Calculated properties

[DFT-PBEsol] Bi3SbS6 (110) (space group Cmc2_1, orthorhombic), film 8.5 angstroms in thickness: surface energy = 0.20 J/m2
[HSEsol] Ga4Cu2YCa (110) (space group Amm2, orthorhombic), film 8.9 angstroms in thickness (remark: doubtful: it includes the strain energy of another functional's geometry): surface energy = 1.38 J/m2
[DFT-HSE06] LaSeO3F (space group P21/m), (010) surface, 7.4 Å film (remark: doubtful: the cells may differ in a second way, such as a distortion that only some of them made, so their differences needn't come from the stated change): surface energy = 0.33 J/m2
[DFT-r2SCAN] Sc6Sn2O (space group P-3m1), (0001) surface, 15.3 Å film: surface energy = 1.30 J/m2
[DFT-PBEsol] MgB2C2 (space group Pnnm), (001) surface, 5.5 Å film: surface energy = 2.65 J/m2
[BEEF-vdW] InCuSc (11-20) (space group P6_3/mmc, hexagonal), film 4.5 angstroms in thickness (remark: doubtful: it includes the strain energy of another functional's geometry): surface energy = 1.11 J/m2
[DFT-r2SCAN] ZnCd4STe4 (11-20) (space group R3m, rhombohedral), film 4.4 angstroms in thickness: surface energy = 0.22 J/m2
[DFT-PBEsol] SnInHf4 (101) (space group P4/mcc, tetragonal), film 6.5 angstroms in thickness: surface energy = 1.63 J/m2
[optB86b-vdW] SrPd5Bi2 (space group Immm), (001) surface, 11.5 Å film (remark: doubtful: it includes the strain energy of another functional's geometry): surface energy = 1.09 J/m2
[r²SCAN+rVV10] OsK2RbO4 (100) (space group I-4m2, tetragonal), film 9.5 angstroms in thickness (remark: doubtful: the reference from which the result counts may be unsound): surface energy = 0.64 J/m2
[DFT-r2SCAN] Pd2B (010) (space group Pnnm, orthorhombic), film 5.1 angstroms in thickness: surface energy = 1.75 J/m2
[DFT-PBEsol] HfBa2Se4 (100) (space group I4/mmm, tetragonal), film 7.7 angstroms in thickness: surface energy = 0.47 J/m2